First-principles data

orthorhombic zinc silicon nitride, Ga_Si center, dopant: Ga, 25%
functional: r2SCAN+rVV10
remark: doubtful
total spin magnetic moment of the cell: 0.949 μ_B

Al₄As₃Sb (Pmm2, No. 25), neutral Sbᵢ center, 32-atom simulation cell
functional: WC
total spin magnetic moment of the cell: 0.925 μ_B
highest spin magnetic moment among all atomic sites: 0.336 μ_B

BiInS₃, Sn_In center in a sheet, 1 in every 7 substituted
functional: r2SCAN+rVV10
total spin magnetic moment of the cell: 1 μ_B
highest spin magnetic moment among all atomic sites: 0.173 μ_B

Al2NP (P3m1), O substituting for N, 1 in 9
functional: PBE
remark: doubtful
total spin magnetic moment of the cell: 0.481 μ_B
highest spin magnetic moment among all atomic sites: 0.050 μ_B

YSc₂InN₄ (P4/mmm, No. 123), O_N center (next to 2 In and 4 Sc), 1 in every 16 substituted
functional: PBEsol
remark: doubtful
total spin magnetic moment of the cell: 0.182 μ_B
highest spin magnetic moment among all atomic sites: 0.015 μ_B

GaAlS3 (R-3), Si substituting for Ga, 12.5% Si
functional: HSE06
remark: doubtful
total spin magnetic moment of the cell: 1 μ_B

Sc₂Ge₂S₅, N_S center (next to 6 Ge) in a sheet, dopant: N, 20%
functional: HSE06
remark: doubtful
total spin magnetic moment of the cell: 0.500 μ_B
highest spin magnetic moment among all atomic sites: 0.138 μ_B

W4SSe7 (P3m1), Bi substituting for Se (site 2 of 7), 1 in 21
functional: RPBE
remark: doubtful: the moment doesn't fit the electron count, so bands are partly filled on this k-mesh
total spin magnetic moment of the cell: 0.625 μ_B
highest spin magnetic moment among all atomic sites: 0.078 μ_B

delafossite LuAgO₂, Pb_Ag center, 1 in every 7 substituted
functional: PBEsol
total spin magnetic moment of the cell: 0.999 μ_B
highest spin magnetic moment among all atomic sites: 0.194 μ_B

zinc aluminum sulfide (I4̄, No. 82), Ge_Al center (site 1 of 2), dopant: Ge, 10%
functional: LDA
total spin magnetic moment of the cell: 1 μ_B
highest spin magnetic moment among all atomic sites: 0.213 μ_B

wurtzite AlN (P63mc), neutral Al vacancy, under -0.5% of biaxial strain in the (0001) plane, 36-atom cell
functional: PBEsol
total spin magnetic moment of the cell: 3 μ_B
highest spin magnetic moment among all atomic sites: 0.422 μ_B

HfGeO4 (I41/a), Nb substituting for Ge, 1 in 4
functional: revPBE
total spin magnetic moment of the cell: 1 μ_B
highest spin magnetic moment among all atomic sites: 0.727 μ_B

kyanite (Al2SiO5) (P-1), neutral Al vacancy (site 3 of 4), 32-atom cell
functional: PBEsol
total spin magnetic moment of the cell: 3 μ_B
highest spin magnetic moment among all atomic sites: 0.394 μ_B

In₅GaN₄As₂ (P31m, No. 157), Si_As center, 1 in every 6 substituted
functional: PBEsol
remark: doubtful
total spin magnetic moment of the cell: 0.245 μ_B
highest spin magnetic moment among all atomic sites: 0.028 μ_B

Ta₂Br₅Cl₃ (Cm, No. 8), neutral Liᵢ center, 30-atom simulation cell
functional: r2SCAN+D3(BJ)
total spin magnetic moment of the cell: 1 μ_B
highest spin magnetic moment among all atomic sites: 0.155 μ_B

Co₃Zn₂O₈ (P6₃mc, No. 186), neutral Zn_Co center, 26-atom simulation cell
functional: r2SCAN
total spin magnetic moment of the cell: 6.999 μ_B
highest spin magnetic moment among all atomic sites: 0.914 μ_B

CuPt-type InGaP₂, Pb_In center, 1 in every 7 substituted
functional: PBE
remark: doubtful
total spin magnetic moment of the cell: 0.411 μ_B
highest spin magnetic moment among all atomic sites: 0.044 μ_B

Cd₅S₃Se₂ (R3m, No. 160), Cl_S center (site 1 of 3), dopant: Cl, 16.7%
functional: PBE+D2
remark: doubtful
total spin magnetic moment of the cell: 0.167 μ_B
highest spin magnetic moment among all atomic sites: 0.026 μ_B

Sn₂GeSiO₈ (Cmm2, No. 35), neutral V_Sn center (site 2 of 2), 24-atom simulation cell
functional: PW91
total spin magnetic moment of the cell: 3.969 μ_B
highest spin magnetic moment among all atomic sites: 0.380 μ_B

vacancy-ordered double perovskite Cs2MoCl6 (Fm-3m), neutral Cl interstitial, 36-atom cell
functional: PBEsol
total spin magnetic moment of the cell: 7.022 μ_B
highest spin magnetic moment among all atomic sites: 1.657 μ_B

Sc₃AlN₄ (R3̄m, No. 166), neutral V_Al center, 32-atom simulation cell
functional: r2SCAN+rVV10
remark: doubtful: the moment doesn't fit the electron count, so bands are partly filled on this k-mesh
total spin magnetic moment of the cell: 2.06 μ_B
highest spin magnetic moment among all atomic sites: 0.232 μ_B

MoSSe (P6̄m2, No. 187), Sb_Mo center (next to 6 S), 1 in every 8 substituted
functional: vdW-DF-cx
remark: doubtful
total spin magnetic moment of the cell: 0.181 μ_B
highest spin magnetic moment among all atomic sites: 0.048 μ_B

rock-salt sodium hydride, neutral V_Na center, 32-atom simulation cell
functional: PBE
total spin magnetic moment of the cell: 1 μ_B
highest spin magnetic moment among all atomic sites: 0.025 μ_B

AuCrS₂ (R3̄m, No. 166), neutral Cᵢ center, 32-atom simulation cell
functional: r2SCAN
total spin magnetic moment of the cell: 2 μ_B
highest spin magnetic moment among all atomic sites: 2.962 μ_B